Calculated properties

- Ta$_4$NbC$_4$ (tantalum niobium carbide) (space group I4/m, #87): PET-OMat-S (machine-learned potential) (remark: without LO-TO splitting) highest-frequency Γ mode without LO–TO splitting 704 cm-1
- Ag2TeI6 (space group P-31m): PET-OMat-S+D3(BJ) (machine-learned potential) E$_f$ -0.44 eV per atom
- AgCu8 (space group R-3): PET-MAD-S 1.6 (machine-learned potential) E$_f$ 0.05 eV per atom
- Mg$_2$Zn$_5$Te$_7$ (magnesium zinc telluride) (space group Imm2, #44), neutral Vac$_{\mathrm{Zn}}$ defect (site 2 of 3), 28-atom cell, from the pure elements: DFT-PBEsol (remark: doubtful) E$_f$ 2.44 eV
- As$_2$STe$_2$ (space group R$\bar{3}$m, #166): rVV10 c$_{33}$ 42.53 GPa, c$_{44}$ 17.37 GPa, Poisson's ratio from the Hill-averaged bulk and shear moduli 0.251
- Ca$_3$Ga$_4$Al$_2$ intermetallic (space group C2/m, #12): DFT-PBEsol E$_f$ -0.46 eV per atom
- CaMn$_4$Ge$_6$ (calcium manganese germanide) (space group I$\bar{4}$2m, #121), (100) face, 9.5 Å film: DFT-r2SCAN (remark: doubtful) WF 4.36 eV
- VCrMnGe (vanadium chromium manganese germanide) (space group F$\bar{4}$3m, #216), (110) face, 6.1 Å film: DFT-r2SCAN (remark: doubtful) mean distance to the closest neighbouring atom 2.513 angstrom, vertical distance between the film's topmost and bottommost nuclei 4.593 angstrom, minimum distance between any two atoms 2.503 angstrom
- MgSc$_6$Cu$_5$ intermetallic (space group Cmmm, #65), neutral Vac$_{\mathrm{Cu}}$ defect (site 3 of 3), 36-atom cell, from the pure elements: DFT-PBEsol E$_f$ 1.17 eV
- Nb$_5$S$_4$ (niobium sulfide) (space group I4/m, #87), (101) face, 6.2 Å film: DFT-r2SCAN average DOS within approximately ±0.2 eV of the Fermi level 0.507 states/eV per atom
- Cr$_4$Fe$_8$Al$_3$Ga intermetallic (space group P$\bar{4}$3m, #215): PBEsol+DMFT largest local d moment surviving at long times in the paramagnet 2.206 Bohr magnetons, instantaneous d-shell moment (maximum over sites) 2.725 Bohr magnetons
- Ca$_3$O$_5$Si (space group P6$_3$mc, #186), neutral Vac$_{\mathrm{Ca}}$ defect, 36-atom cell: DFT-HSE06 maximum local spin moment 0.671 Bohr magnetons
- HfZrAu$_2$ intermetallic (space group P4mm, #99): DFT-PBEsol average DOS within approximately ±0.4 eV of the Fermi level 0.515 states/eV per atom, arithmetic mean of the Voigt and Reuss shear moduli 67.52 GPa, E$_{VRH}$ 176.2 GPa, c$_{11}$ 203.5 GPa, c$_{12}$ 125.3 GPa, c$_{13}$ 119.3 GPa
- TaVSe$_5$ (tantalum vanadium selenide) (space group Pmn2$_1$, #31): DFT (LDA) (remark: doubtful: it includes the strain energy of another functional's geometry) E$_f$ -0.28 eV per atom
- Rb3Na2AuSb2 (space group R-3m): DFT-r2SCAN hole effective mass m$_h$* harmonically averaged over directions 0.549 m0
- Ba$_2$In$_5$Ga$_3$ intermetallic (space group P$\bar{4}$m2, #115), neutral Vac$_{\mathrm{Ga}}$ defect (4-fold site), 30-atom cell, from the pure elements: WC (remark: doubtful: it includes the strain energy of another functional's geometry) E$_f$ 0.74 eV